First-principles data

## antiperovskite La3InN
r2SCAN+rVV10 results
volumetric mass density: 6.76 g/cm^3
energy relative to the most stable decomposition products: -75 meV atom⁻¹
cohesive energy per atom: 5.09 eV per atom
DOS at the Fermi level: 0.44 per eV per atom
experimental value: density 6.821 g/cm³ (cubic, calculated from X-ray lattice parameter)

## TmAg2AsS4 in P2
r2SCAN+rVV10 results
volumetric mass density: 5.88 g/cm^3
energy relative to the most stable decomposition products: 47 meV atom⁻¹

## CsGeI2Br in Pc
r2SCAN+rVV10 results
volumetric mass density: 4.52 g/cm^3
energy relative to the most stable decomposition products: 4 meV atom⁻¹
cohesive energy per atom: 2.88 eV per atom

## RbBrClF in P21/m
r2SCAN+rVV10 results
volumetric mass density: 3.63 g/cm^3
energy relative to the most stable decomposition products: 5 meV atom⁻¹
cohesive energy per atom: 2.71 eV per atom

## Li3LaO3 (lithium lanthanum oxide) in P21/m
DFT (r2SCAN) results
volumetric mass density: 4.15 g/cm^3
energy relative to the most stable decomposition products: 111 meV atom⁻¹
cohesive energy per atom: 4.93 eV per atom

## Cs2K7O3I3 in Cmmm
r2SCAN+rVV10 results
volumetric mass density: 3.39 g/cm^3
cohesive energy per atom: 2.81 eV per atom

## Pb2GeF8 in C2/m
DFT (r2SCAN) results
volumetric mass density: 6.18 g/cm^3
energy relative to the most stable decomposition products: 9 meV atom⁻¹
cohesive energy per atom: 4.12 eV per atom

## ilmenite-type zinc metagermanate in R-3
DFT (r2SCAN) results
volumetric mass density: 6.26 g/cm^3
energy relative to the most stable decomposition products: 16 meV atom⁻¹
cohesive energy per atom: 4.53 eV per atom

## LiInSnSe4 (lithium indium tin selenide) in I-4
r2SCAN+rVV10 results
volumetric mass density: 4.83 g/cm^3
energy relative to the most stable decomposition products: 25 meV atom⁻¹
cohesive energy per atom: 3.40 eV per atom

## Zn6GeO8 in Fm-3m
DFT (r2SCAN) results
volumetric mass density: 6.43 g/cm^3
cohesive energy per atom: 3.97 eV per atom

## Nb3C2S2 in P-3m1
DFT (r2SCAN) results
volumetric mass density: 5.89 g/cm^3
energy relative to the most stable decomposition products: 73 meV atom⁻¹
cohesive energy per atom: 6.65 eV per atom
DOS at the Fermi level: 0.49 per eV per atom

## CsCuSe (cesium copper selenide) in Cmcm
DFT (r2SCAN) results
volumetric mass density: 4.39 g/cm^3
energy relative to the most stable decomposition products: 65 meV atom⁻¹
cohesive energy per atom: 3.16 eV per atom

## LaTc2Si2 in I4/mmm
DFT (PBE) results
volumetric mass density: 7.04 g/cm^3
energy relative to the most stable decomposition products: 16 meV atom⁻¹
cohesive energy per atom: 6.01 eV per atom
DOS at the Fermi level: 1.16 per eV per atom

## KCuHfS3 (potassium copper hafnium sulfide) in Cmcm
DFT (r2SCAN) results
volumetric mass density: 4.89 g/cm^3
energy relative to the most stable decomposition products: -74 meV atom⁻¹
cohesive energy per atom: 4.81 eV per atom

## NaCl-type holmium bismuthide
DFT (r2SCAN) results
volumetric mass density: 10.05 g/cm^3
energy relative to the most stable decomposition products: -287 meV atom⁻¹
DOS at the Fermi level: 0.11 per eV per atom

## Yb2AlGe2 (ytterbium aluminum germanide) in P4/mbm
DFT (r2SCAN) results
volumetric mass density: 8.21 g/cm^3
energy relative to the most stable decomposition products: 0 meV atom⁻¹
cohesive energy per atom: 3.79 eV per atom
DOS at the Fermi level: 0.86 per eV per atom